Simulation summary

## orthorhombic Ba2PoF8 (Imm2, no. 44)
r2SCAN results
E_above_hull: 5 meV/atom
E_coh: 4.60 eV/atom
ρ: 6.32 g cm⁻³
ΔHf (incl. SOC): -3.321 eV/atom

## trigonal YMgIr2Ga2 (P-3m1, no. 164)
r2SCAN results
σ_abs/V for a small spherical nanoparticle in water at λ = 400–700 nm: 18 μm²/μm³
σ_abs/V for a small spherical nanoparticle in water at λ = 700–1350 nm: 4.8 μm²/μm³

## monoclinic PbPu2Cl8 (C2/m, no. 12)
r²SCAN+rVV10 shifted to the HSE06 gap results
RI (long-wavelength limit): 1.79
ε_inf: 3.22
589 nm refractive index: 1.83
optical birefringence (λ → ∞): 0.085
Δn(589 nm): 0.094
Abbe's number: 37

## La3N2 (P-3m1)
r²SCAN+rVV10 results
per-atom electron population of the occupied La(5d) states: 1.7
barycentre of the filled part of the La 5d band referenced to the Fermi energy: -2.30 eV
per-atom electron population of the occupied La(4f) states: 0.2
barycentre of the filled part of the La 4f band referenced to the Fermi energy: -2.45 eV
per-atom electron population of the occupied N(2p) states: 3.9
barycentre of the filled part of the N 2p band referenced to the Fermi energy: -3.20 eV

## V4W5Mo2 (C2/m)
r2SCAN results
DOS(EF) (with SOC): 0.51 per eV per atom

## hexagonal YPd3Al2 (P63/mmc, no. 194)
r2SCAN results
plasma frequency ωp: 5.09 eV
rms band velocity at the Fermi level: 6.82 ×10⁵ m/s
ρλ: 13.6 ×10⁻¹⁶ Ω m²
minimum unscreened plasma frequency: 4.11 eV
largest principal plasma frequency: 5.52 eV
ρλ product along the best axis: 12.0 ×10⁻¹⁶ Ω m²

## monoclinic CsCeCr2O8 (C2/m, no. 12)
r²SCAN+U results
magnetisation μ0M: 0.048 T

## triclinic C18H17FN2O (P-1, no. 2)
r²SCAN+rVV10 results
average QTAIM charge of C: 0.20 e
average QTAIM charge of H: 0.06 e
average QTAIM charge of O: -1.16 e
average QTAIM charge of N: -1.30 e
average QTAIM charge of F: -0.70 e

## monoclinic Zr2IrPd (P21/m, no. 11)
r2SCAN results
mean imaginary part of the interband dielectric function from 800 to 2500 nm: 38

## hexagonal ScAlSi (P-62m, no. 189)
r2SCAN results
real part of the dielectric constant at a wavelength of 633 nm: 4.9
optical dielectric constant (imaginary part, 633 nm): 28

## monoclinic Cr3GaN (P21/m, no. 11)
r2SCAN results
average Bader volume per Cr atom: 11.4 Å3
average Bader volume per Ga atom: 17.2 Å3
average Bader volume per N atom: 10.0 Å3

## tetragonal Rb2AgAuCl6 (I4/mmm, no. 139)
r²SCAN with spin–orbit coupling results
magnitude of the valence-band spin splitting: 0.00 meV
linear spin-splitting coefficient for holes: 0.00 eV Å
conduction-electron spin splitting: 0.00 meV
conduction band spin splitting parameter αc: 0.00 eV Å

## YCu2F8 (I422)
r2SCAN results
ρ × λ (worst axis): 82.7 ×10⁻¹⁶ Ω m²
spin polarisation of the current: 100 %

## monoclinic CrNi4Ru (C2/m, no. 12), recoil-free γ-ray resonance absorption by ruthenium-99
r2SCAN results
Ru IS vs. Ru metal: 0.09 mm/s
e²qQ for Ru: -0.18 mm/s
ruthenium electric field gradient (Vzz): -2.26 ×10²¹ V/m²
Ru quadrupolar asymmetry parameter ηQ: 0.73

## monoclinic Na2Mn2VTe6 (C2/m, no. 12)
r²SCAN+rVV10 results
sodium electric field gradient (Vzz): -0.26 ×10²¹ V/m²
Na quadrupolar asymmetry parameter ηQ: 0.70
size of the Na NMR quadrupolar coupling CQ: 0.651 MHz
highest pure quadrupole resonance frequency of sodium: 0.351 MHz
manganese electric field gradient (Vzz): -0.19 ×10²¹ V/m²
Mn quadrupolar asymmetry parameter ηQ: 0.19

## KNbOBr2Cl2 (C2)
r²SCAN+rVV10 results
average QTAIM charge of K: 0.86 e
average QTAIM charge of Nb: 2.51 e
average QTAIM charge of O: -1.05 e
average QTAIM charge of Br: -0.55 e
average QTAIM charge of Cl: -0.61 e